Formula; Symmetry; System; Functional; Remark; Result
CsC; Pnma; P-on-C substitution (P_C) (6-fold site), 1 in 16; BLYP; -; "total spin moment per cell 1.002 μB; max. atomic spin moment m_s 0.222 μB"
InSb5Te9; P31m; -; PBEsol+D3(BJ); doubtful: the gap is so narrow that the bands may be crossed or inverted; calculated E_g 0.1 eV